Simulation summary

Y$_{3}$PtAl$_{3}$Si$_{2}$ (space group P-62m), neutral native Y interstitial (Y$_\text{i}$), 27-site supercell by r2SCAN meta-GGA => maximum host-atom displacement 0.699 Å
ZrTiAg (space group I4mm) by r2SCAN meta-GGA => density of states within about 0.2 eV of the Fermi energy 0.597 states/eV per atom, ⟨v$_{F}$⟩ 3.621 10⁵ m/s
BaPtPdIn$_{2}$ (space group P4/nmm) by GGA-PBEsol => formation enthalpy -0.6 eV/atom
AuIn2 (space group Fm-3m), Ti substituting for In, 1 in 16 by r²SCAN+rVV10 (remark: doubtful) => substitution energy 0.3 eV